{"compound": "homogeneous gas-phase silylation step Pt(CH2CHCH2)2 + Si2H6 → Pt(CH2CHCH2)(SiH3) + SiH3CH2CHCH2", "method": "ωB97X-D3(BJ)", "interatomic distance R(Pt-Si) of the newly created bond in the first product [angstrom]": 2.33, "first-product Mayer bond order for the newly created Pt–Si bond": 1.01, "Pt Hirshfeld charge (first product) [e]": 0.17, "length of the newly formed Si–C bond in the second product [angstrom]": 1.88, "Mayer bond index for the Si-C bond formed in the second product": 1.03, "Hirshfeld charge of the silicon atom in the second product [e]": 0.31}